Task: estimate the HSE06 result for the (010) facet of Pb₃Zn₂S₅ in C2/m (film thickness 8.2 Å).
Answer: mean distance to the nearest neighbour 2.426 Å, distance between the film's outermost nuclei 7.364 Å and shortest distance between two atoms 2.230 Å

Task: estimate the r2SCAN result for the (010) facet of MoBiO₄ in Pnc2 (film thickness 8.1 Å).
Answer: magnetic moment 0.2 μB/atom